Simulation summary

Formula; Method; Remark; Schottky barrier Φn [eV]; Schottky barrier Φp [eV]
trigonal HfTe₂ (0001) on zinc-blende BeTe (111)A, coincidence cell 3; r2SCAN+rVV10 with HSE06 band edges; this method failed a lab check: a barrier's change between two metals on one substrate; 2.36; 0.0227
orthorhombic PtGe₂ (010) on cubic KBr (100); r2SCAN+rVV10 with HSE06 band edges; this method failed a lab check: a barrier's change between two metals on one substrate; 2.70; 2.82